First-principles data

Ta3W2Mo2 (space group P-1, triclinic) / vdW-DF-cx / density of states within about 0.2 eV of the Fermi level: 0.585 states/eV per atom
Ca4La2As3O2 (space group I4/mmm, tetragonal), (101) slab, thickness t = 4.4 Å / LDA / density of states within about 0.2 eV of the Fermi level: 0.722 states/eV per atom
Mn2TiSe4 (space group Cm), (010) surface, 7.0 Å film / PBEsol / density of states within about 0.2 eV of the Fermi level: 0.600 states/eV per atom / spin polarisation near the Fermi level: -28.84 % / largest spin moment on one atom: 3.825 μB
AgCuAu2Sn2 (space group Immm, orthorhombic), (001) slab, thickness t = 13.5 Å / PBEsol (remark: doubtful) / density of states within about 0.2 eV of the Fermi level: 0.375 states/eV per atom